DFT results

Within r²SCAN, trigonal CaInSiH [P3m1] (on the lattice of CaInGeH) (remark: without LO-TO splitting) is found to have a highest phonon wavenumber at q = 0 (without LO–TO splitting) of 1139 cm^-1. γ′-Ni3Ga was studied in r²SCAN (remark: without LO-TO splitting), where its highest phonon wavenumber at q = 0 (without LO–TO splitting) equals 289 cm^-1. Within r²SCAN, tetragonal RbK2H2F [I4/mmm] (-0.75% biaxial strain in the (001) plane) (remark: without LO-TO splitting) is found to have a highest phonon wavenumber at q = 0 (without LO–TO splitting) of 754 cm^-1. Within r²SCAN, tetragonal RuAl2 [I4/mmm] (-2.25% uniaxial strain along [110]) (remark: without LO-TO splitting) is found to have a highest phonon wavenumber at q = 0 (without LO–TO splitting) of 457 cm^-1. monoclinic In2Al3N4Sb [Cm] was studied in MACE-MPA-0 (machine-learned potential) (remark: doubtful: it relaxed to a cell whose proportions differ from the given one's by over 8%; without LO-TO splitting), where its highest phonon wavenumber at q = 0 (without LO–TO splitting) equals 714 cm^-1. NaCl-type AlP was studied in optB88-vdW (remark: without LO-TO splitting), where its highest phonon wavenumber at q = 0 (without LO–TO splitting) equals 205 cm^-1. In experiments on AlP (zincblende, F-43m), the zone-centre TO phonon is 54.5 meV. α-GeTe [R3m] (-0.5% uniaxial strain along [1-100]) was studied in MACE-MPA-0 (machine-learned potential) (remark: without LO-TO splitting), where its highest phonon wavenumber at q = 0 (without LO–TO splitting) equals 141 cm^-1. In experiments on unstrained GeTe (rhombohedral, R3m), the highest zone-centre phonon is 123 cm⁻¹ (A1 mode, Raman). Sr2AuO2Cl [R-3m] (on the lattice of Sr2AuO2Br) was studied in GGA-PBEsol (remark: without LO-TO splitting), where its highest phonon wavenumber at q = 0 (without LO–TO splitting) equals 582 cm^-1. Within r²SCAN, cubic LaAl [Pm-3m] (on the lattice of YAl) (remark: without LO-TO splitting) is found to have a highest phonon wavenumber at q = 0 (without LO–TO splitting) of 249 cm^-1. orthorhombic GaAlB2P4 [Amm2] was studied in GGA-PBEsol (remark: without LO-TO splitting), where its highest phonon wavenumber at q = 0 (without LO–TO splitting) equals 671 cm^-1. Within LDA, orthorhombic VWN2 [Pmm2] (remark: without LO-TO splitting) is found to have a highest phonon wavenumber at q = 0 (without LO–TO splitting) of 670 cm^-1. Within MACE-MPA-0 (machine-learned potential), monoclinic LuScSi2O7 [C2] (remark: without LO-TO splitting) is found to have a highest phonon wavenumber at q = 0 (without LO–TO splitting) of 1064 cm^-1.